CuNbO2S in No. 9 | r2SCAN meta-GGA | computed band gap: 0.41 eV
La7Ni3 in No. 186, +3% shear strain between [11-20] and [0001] | DFT (PBEsol) | computed band gap: 0.00 eV; vs expt.: unstrained La7Ni3 (hexagonal, P63mc): band gap 0 eV (a metal, no gap)
TaMo2 in Fmmm | DFT (PBE) | computed band gap: 0.00 eV
rock-salt LiBr in Fm-3m | HSE06@PBE | computed band gap: 6.02 eV; vs expt.: band gap 7.6 eV (NaCl structure)